* Hf8V (I4/mmm), on the lattice of Ta8V: DFT-PBEsol N(E) within ~0.2 eV of EF 1.365 states/eV per atom
* Co₄NiCu₅ (Cm), +1.2% (100) biaxial strain: DFT-PBEsol cell length a 9.059 angstrom, b lattice parameter 2.480 angstrom, c-axis length 9.812 angstrom, calculated density 9.229 g/cm3, average nearest-neighbor distance 2.419 angstrom, shortest Ni–X distance (X in the first shell) 2.431 angstrom
* ordered In₀.₂₅Al₀.₇₅P (Amm2), at the lattice parameters of GaAl₃P₄: MVS hole eff. mass (directional harmonic avg.) 0.372 m₀
* Ta₃Ru₃Pd₂ (Pmmm), -1.5% (100) biaxial strain: DFT-r2SCAN longest Ta–neighbour distance in the first coordination sphere 2.923 angstrom, out-of-plane strain ε⊥ for the (100) orientation 1.456 %